Simulation summary

| Formula | Space group | System | Method | Remark | Result |
|---|---|---|---|---|---|
| monoclinic Cu₂GeTeS₂ | Cc, No. 9 | - | HSE06 | - | computed band gap Eg 0.51 eV |
| Mn2FeWO6 | R3 | - | r2SCAN | - | magnetization M 0.40 μB per atom |
| rhombohedral Mo₃Se₄ | R-3, No. 148 | (10-11)-oriented surface | r2SCAN+rVV10 | - | electron work function 5.27 eV |
| Hf6Nb30C36O | P-4m2 | no spin | r2SCAN | - | formation energy per atom -0.68 eV/atom |
| tetragonal MgCu₂SiS₄ | I-42m, No. 121 | - | HSE06 | - | magnetization M 0.00 μB per atom |
| orthorhombic TaZr₃N₂ | Cmcm, No. 63 | - | r2SCAN | - | E_ads(H) from r2SCAN -1.29 eV |
| cubic BiFe₁₅Ti₁₆ | Fm-3m, No. 225 | - | r2SCAN | - | ρ_calc 6.66 g/cm^3; decomposition energy (negative if stable) 58 meV atom⁻¹; energy of cohesion 4.78 eV/atom; N(EF) 0.76 per eV per atom |
| triclinic Pd₂Ni₁₄Si₁₆C | P1, No. 1 | spin polarisation off | r2SCAN | - | volume per atom 12.2 Å3/atom |
| monoclinic SnCdCu₂Se₃S | Cm, No. 8 | - | r2SCAN | - | formation energy per atom -0.47 eV/atom |
| trigonal AlCuNi | P3m1, No. 156 | - | r2SCAN | - | bulk modulus 170 GPa |
| tetragonal Cu₃AsTe₄ | I-42m, No. 121 | (102)-oriented surface | r2SCAN | - | surface energy per unit area 0.30 J m⁻² |
| orthorhombic Cd₂MgSe₂S | Imm2, No. 44 | - | r2SCAN+rVV10 | - | formation energy per atom -1.00 eV/atom |
| cubic Ga₈ZnNi₆ | Pm-3m, No. 221 | - | r2SCAN | - | ρ_calc 8.46 g/cm^3; decomposition energy (negative if stable) 122 meV atom⁻¹; energy of cohesion 3.76 eV/atom; N(EF) 0.35 per eV per atom |
| Ta4NiB | P4/mcc | (110) surface, no spin | r2SCAN | - | surface energy per unit area 3.25 J m⁻² |
| tetragonal Au₄La | I4/mmm, No. 139 | - | r2SCAN | - | computed band gap Eg 0.00 eV |
| monoclinic VAg₂₄Sb₇S₃₂ | Cm, No. 8 | (11-1)-oriented surface | r2SCAN | - | surface energy per unit area 0.29 J m⁻² |
| triclinic ZrHf₃O₈ | P-1, No. 2 | Cu interstitial (Cuᵢ) | the study of a defect (r2SCAN, against HSE06's band edges) | - | mid-gap defect formation energy in the most favourable chemical-potential limit 2.45 eV; mid-gap formation enthalpy ΔHf of the Cu interstitial (Δμ_Cu = 0 relative to the element) 2.45 eV |
| rhombohedral Al₂CuLi₂ | R-3m, No. 166 | (01-15)-oriented surface | r2SCAN | - | electron work function 4.11 eV |
| Cu4TeSe5 | Pmmn | (011) surface | r2SCAN | - | surface energy per unit area 0.29 J m⁻² |
| cubic InPr₃O | Pm-3m, No. 221 | - | r2SCAN | 4f moments left out | magnetization M 0.00 μB per atom |
| CdZn2S3 | Cmc21 | - | r2SCAN | - | bulk modulus 72 GPa |
| β-V₄As₃ | - | - | r2SCAN | - | formation energy per atom -0.64 eV/atom |
| hexagonal NiMnGe | P6₃/mmc, No. 194 | - | r2SCAN | - | formation energy per atom -0.29 eV/atom |
| monoclinic GeI₂F₂ | C2/c, No. 15 | - | r2SCAN+rVV10 | - | magnetization M 0.00 μB per atom |